Computed values

Calculations on P on N's site next to interstitial Ga in wurtzite GaN (P63mc) (charge +3, atom: P with 5 Ga at 2.24 to 2.42 Å, part of the defect) with HSE06 ΔSCF on r²SCAN geometries (remark: such values missed their lab check, which had only other elements) yield a ΔEB(P 2p) relative to P_Ga (q = +2) of -4.44 eV.
With HSE06 ΔSCF on r²SCAN geometries, we obtain for P on Si's site next to P on Si's site in beta-Si3N4 (P63/m) (charge 0, atom: P with 3 N at 1.72 to 1.77 Å, part of the defect) (remark: such values missed their lab check, which had only other elements) a ΔEB(P 2p) relative to P_Si (q = +1) of -3.01 eV.
Calculations on a fluorine substitutional on oxygen complexed with a phosphorus substitutional on silicon in low quartz (O2Si) (charge -2, atom: P with 2 O at 1.67 Å and 1 Si at 2.44 Å, part of the defect) with HSE06 ΔSCF on r²SCAN geometries (remark: such values missed their lab check, which had only other elements) yield a ΔEB(P 2p) relative to P_Si (q = +1) of -7.38 eV.
With HSE06 ΔSCF on r²SCAN geometries, we obtain for a phosphorus substitutional on silicon complexed with fluorine in an interstitial position in 4H-CSi (4H polytype, charge 0, on the Si site with 4 C at 1.88 to 1.89 Å, atom: P with 4 C at 1.82 to 1.85 Å, part of the defect) (remark: such values missed their lab check, which had only other elements) a ΔEB(P 2p) relative to P_Si (q = +1) of -0.44 eV.
Calculations on interstitial H next to interstitial H in zinc-blende InP (F-43m) (charge 0, atom: P with 4 In at 2.55 to 2.58 Å, 3.0 Å from the defect) with r²SCAN ΔSCF (remark: such values missed their lab check, which had only other elements; one k-point can split like atoms by about 0.3 eV) yield a P 2p core-level shift relative to the perfect crystal of -0.05 eV, a P 2p BE shift due to initial-state effects, relative to the perfect lattice of -0.04 eV and a final-state contribution to the P 2p core-level shift relative to the perfect crystal of -0.01 eV.